Compound; Space group; Functional; Wavenumber of the lowest-lying optical phonon at the Brillouin zone centre (negative if imaginary) [1/cm]
BaSrAsCl; R3m; PBEsol; 84.61
ordered In₀.₅Al₀.₂₅Ga₀.₂₅Te; C2; PBEsol; 29.04